According to r2SCAN meta-GGA, Sc2Zr10Ga4C7Br (P6_3/mmc) has a formation energy per atom of -0.93 eV atom⁻¹.
At the r²SCAN+rVV10 level, CsNdSe2 (R-3m) shows a formation energy per atom of -2.03 eV atom⁻¹.